GGA-PBE predicts that MnSnSe3 (No. 146) (spin polarisation off) has an average DOS within approximately ±0.2 eV of the Fermi level of 0.759 states/eV per atom and an energy relative to the FM-initialized state of 764.7 meV per Mn atom. GGA-PBE gives Ni2CuSn (No. 160) an average DOS within approximately ±0.2 eV of the Fermi level of 0.494 states/eV per atom. GGA-PBE predicts that In2NAs (No. 160) (under biaxial strain of -2% in the (0001) plane) has an average DOS within approximately ±0.2 eV of the Fermi level of 0.207 states/eV per atom, an average Fermi velocity of 3.724 10⁵ m/s, a strain energy of 7.174 meV per atom and an average in-plane stress (tensile positive) of -2.624 GPa. r²SCAN gives TiMoN2 (P-6m2) (-3% biaxial strain in the (10-10) plane, other dimensions held) an average DOS within approximately ±0.2 eV of the Fermi level of 0.324 states/eV per atom and an average Fermi velocity of 2.380 10⁵ m/s. LDA gives InB3N4 (Pmm2) an average DOS within approximately ±0.2 eV of the Fermi level of 0.118 states/eV per atom. vdW-DF-cx gives VNbSe4 (No. 187) an average DOS within approximately ±0.2 eV of the Fermi level of 0.603 states/eV per atom, a spin polarization around the Fermi energy of -11.85 % and a maximum local spin moment of 0.872 μB. r²SCAN gives VMnN (No. 119) (remark: doubtful) an average DOS within approximately ±0.2 eV of the Fermi level of 0.490 states/eV per atom, a spin polarization around the Fermi energy of -17.65 % and a maximum local spin moment of 2.978 μB. LDA predicts that ZrReS2Se2 (No. 187) has an average DOS within approximately ±0.2 eV of the Fermi level of 0.508 states/eV per atom. GGA-PBE gives LiIrIn2 (No. 225) an average DOS within approximately ±0.2 eV of the Fermi level of 0.359 states/eV per atom and an average Fermi velocity of 9.041 10⁵ m/s. GGA-PBE gives Ta2VOs (No. 225) an average DOS within approximately ±0.2 eV of the Fermi level of 0.631 states/eV per atom, an average Fermi velocity of 4.503 10⁵ m/s, a Voigt–Reuss–Hill shear modulus of 98.07 GPa, a Hill Young's modulus E_H of 259.9 GPa, a stiffness matrix element C11 of 405.8 GPa and a stiffness matrix element C12 of 168.9 GPa. LDA predicts that Fe3NiO4 (No. 47) (under biaxial strain of +2% in the (001) plane) (remark: doubtful) has an average DOS within approximately ±0.2 eV of the Fermi level of 0.833 states/eV per atom and a spin polarization around the Fermi energy of -61.50 %. GGA-PBE predicts that nickel disilicide (NiSi2) (No. 225) has an average DOS within approximately ±0.2 eV of the Fermi level of 0.304 states/eV per atom, an average Fermi velocity of 6.869 10⁵ m/s, a Voigt–Reuss–Hill shear modulus of 47.27 GPa, a Hill Young's modulus E_H of 127.8 GPa, a stiffness matrix element C11 of 179.2 GPa and a stiffness matrix element C12 of 126.0 GPa.